ωB97X-D3(BJ) gives the gas-phase reaction Ru(chd)(CO)2 + SiH3OH → RuH(OSiH3)(chd)(CO)2 (second reactant: a molecular model of a lone silanol, in its smallest model; surface modeled: silica; chd: 1,3-cyclohexadiene) a Ru Hirshfeld charge (first reactant) of 0.30 e, an internuclear distance of the reacting H–O bond in the second reactant of 0.96 Å and a Mayer's bond order for the reacting hydrogen-oxygen bond in the second-listed reactant of 0.94.
ωB97X-D3(BJ) gives the gas-phase oxidative addition Ru(chd)(CO)2 + HCl → RuH(chd)Cl(CO)2 (chd: 1,3-cyclohexadiene) a Ru Hirshfeld charge (first reactant) of 0.30 e, an internuclear distance of the reacting Cl–H bond in the second reactant of 1.28 Å, a Mayer's bond order for the reacting chlorine-hydrogen bond in the second-listed reactant of 0.99 and a net atomic charge of Cl in the second reactant from Hirshfeld analysis of -0.13 e.
ωB97X-D3(BJ) predicts that the gas-phase oxidative addition of H₂ to RuH₂(PF₃)₃ to form RuH₄(PF₃)₃ has a Ru Hirshfeld charge (first reactant) of 0.06 e, an interatomic distance of the second reactant's H–H bond involved in the reaction of 0.76 Å and a Mayer bond order of the reacting H–H bond in the second reactant of 1.00.
ωB97X-V predicts that the gas-phase oxidative addition Ru(C6H6) + SiH2Cl2 → Ru(SiH2Cl)(C6H6)Cl has a Ru Hirshfeld charge (first reactant) of 0.20 e.
ωB97X-V gives the homogeneous gas reaction of Ru(C₆H₆) with N₂O yielding RuO(C₆H₆) and N₂ by transfer of an oxygen atom a Ru Hirshfeld charge (first reactant) of 0.20 e.
ωB97X-D3(BJ) predicts that the gas-phase reaction Ru(C2H5)Cp(CO) + HOSiH2OSiH2OH → RuH(OSiH2OSiH2OH)(C2H5)Cp(CO) (second reactant: a molecular model of a pair of neighbouring silanols; surface modeled: silica) has a Ru Hirshfeld charge (first reactant) of 0.29 e, an internuclear distance of the reacting H–O bond in the second reactant of 0.97 Å and a Mayer's bond order for the reacting hydrogen-oxygen bond in the second-listed reactant of 0.93.
ωB97X-D3(BJ) gives the gas-phase addition RuOF4 + BH3 → RuH(BH2O)F4 a Ru Hirshfeld charge (first reactant) of 1.00 e, an internuclear distance of the reacting B–H bond in the second reactant of 1.20 Å, a Mayer's bond order for the reacting boron-hydrogen bond in the second-listed reactant of 0.98 and a net atomic charge of B in the second reactant from Hirshfeld analysis of 0.18 e.
ωB97X-D3(BJ) gives the gas-phase reaction Ru(dmbd)(CO)2 + Si(NH2)(OSiH3)3 → RuH(NHSi(OSiH3)3)(dmbd)(CO)2 (second reactant: a molecular model of an amino group on oxide; surface modeled: silicon oxynitride; dmbd: 2,3-dimethylbutadiene) a Ru Hirshfeld charge (first reactant) of 0.30 e, an internuclear distance of the reacting H–N bond in the second reactant of 1.01 Å and a Mayer's bond order for the reacting hydrogen-nitrogen bond in the second-listed reactant of 0.93.
ωB97X-D3(BJ) gives the gas-phase reaction RuO4 + Si(OH)(CH3)(OSiH3)2 → RuO3(OSi(CH3)(OSiH3)2)(OH) (second reactant: a molecular model of a silanol beside a methyl; surface modeled: a low-k organosilicate) a Ru Hirshfeld charge (first reactant) of 1.07 e, an internuclear distance of the reacting H–O bond in the second reactant of 0.96 Å and a Mayer's bond order for the reacting hydrogen-oxygen bond in the second-listed reactant of 0.93.
ωB97X-D3(BJ) gives the gas-phase addition RuO4 + N2H4 → RuO3(NH2NH)(OH) a Ru Hirshfeld charge (first reactant) of 1.07 e, an internuclear distance of the reacting H–N bond in the second reactant of 1.02 Å and a Mayer's bond order for the reacting hydrogen-nitrogen bond in the second-listed reactant of 0.99.
ωB97X-D3(BJ) predicts that the gas-phase reaction Ru(acac)2(CO) + SiH3OH → RuH(OSiH3)(acac)2(CO) (second reactant: a molecular model of a lone silanol, in its smallest model; surface modeled: silica; acac: acetylacetonate) has a Ru Hirshfeld charge (first reactant) of 0.49 e, an internuclear distance of the reacting H–O bond in the second reactant of 0.96 Å and a Mayer's bond order for the reacting hydrogen-oxygen bond in the second-listed reactant of 0.94.
ωB97X-D3(BJ) gives the gas-phase oxidative addition Ru(chd)(CO)2 + H2 → RuH2(chd)(CO)2 (chd: 1,3-cyclohexadiene) a Ru Hirshfeld charge (first reactant) of 0.30 e, an interatomic distance of the second reactant's H–H bond involved in the reaction of 0.76 Å and a Mayer bond order of the reacting H–H bond in the second reactant of 1.00.
ωB97X-V gives the gas-phase oxidative addition of SiH₂Cl₂ to Ru(C₆H₆) to form RuH(SiHCl₂)(C₆H₆) a Ru Hirshfeld charge (first reactant) of 0.20 e.
ωB97X-V predicts that the gas-phase oxidative addition Ru(PhEt) + HCl → RuH(PhEt)Cl (PhEt: ethylbenzene) has a Ru Hirshfeld charge (first reactant) of 0.20 e.
ωB97X-V predicts that the gas-phase oxidative addition Ru(PhEt) + SiH2Cl2 → RuH(SiHCl2)(PhEt) (PhEt: ethylbenzene) has a Ru Hirshfeld charge (first reactant) of 0.20 e.
ωB97X-D3(BJ) gives the oxidative addition reaction [Ru(tmm)(CO)₂] + CH₄ → [RuH(CH₃)(tmm)(CO)₂] in the gas phase (tmm: trimethylenemethane) a Ru Hirshfeld charge (first reactant) of 0.34 e, an internuclear distance of the reacting C–H bond in the second reactant of 1.10 Å, a Mayer's bond order for the reacting carbon-hydrogen bond in the second-listed reactant of 1.00 and a net atomic charge of C in the second reactant from Hirshfeld analysis of -0.17 e.